| Formula | Symmetry | System | Theory | Remark | Result |
|---|---|---|---|---|---|
| AgHgSCl | No. 51 | - | AM05 | - | volume per atom 26 Å^3/atom |
| MgZnO2 | Pna21 | (100) surface, 14.1 Å film | PBEsol+D3 | - | IP 5.5 eV |
| intermetallic Ti<sub>2</sub>Zn<sub>5</sub>Sn | No. 55 | Zr<sub>Ti</sub>, 1-in-8 replacement | r2SCAN | - | lattice constant a 5.661 Å; length of lattice vector b 11.28 Å; length of lattice vector c 3.953 Å; doped-site bond distance d<sub>avg</sub>, averaged over the 12 nearest neighbours 2.865 Å; change in average atomic volume 1.434 % |
| intermetallic Hf<sub>2</sub>MoGa<sub>5</sub> | No. 139 | - | optPBE-vdW | - | density of states within about 0.4 eV of the Fermi energy 0.500 states/eV per atom |
| α′-Ag<sub>3</sub>In | No. 221 | Ti<sub>In</sub>, 1-in-8 replacement | vdW-DF3-opt2 | doubtful: it includes the strain energy of another functional's geometry | substitution energy E<sub>sub</sub> 0.6 eV |
| gallium aluminum sulfide (GaAlS<sub>3</sub>) | No. 62 | (010) face, d<sub>slab</sub> = 5.3 Å | LDA | doubtful: it includes the strain energy of another functional's geometry | surface energy per unit area 0.7 J/m² |
| intermetallic Ti<sub>4</sub>CuNiAl<sub>6</sub> | No. 164 | - | SevenNet-0 (machine-learned potential) | - | ΔH<sub>f</sub> -0.5 eV atom⁻¹ |
| intermetallic LaIrIn<sub>4</sub> | No. 51 | - | PET-OMAD-S (machine-learned potential) | - | incompressibility 82 GPa |
| WV2O6 | P42/mnm | Cd substituting for W, 1 in 4 | PBEsol | - | lattice constant a 4.614 Å; length of lattice vector c 8.798 Å; doped-site bond distance d<sub>avg</sub>, averaged over the 6 nearest neighbours 2.204 Å; change in average atomic volume 1.521 % |
| La<sub>2</sub>SeF<sub>2</sub>Cl<sub>2</sub> | No. 166 | isolated sheet, 2-layer slab | vdW-DF2 | - | reciprocal of the direction-averaged inverse hole effective mass 0.715 m_0 |
| intermetallic AgIn<sub>8</sub> | No. 139 | (100) face, d<sub>slab</sub> = 9.8 Å | r2SCAN+rVV10 | - | work function Φ 4.0 eV |
| TlFeBr4 | Pnna | (001) surface, 15.2 Å film | LDA | not the ground state; doubtful: it includes the strain energy of another functional's geometry | surface energy per unit area 0.1 J/m² |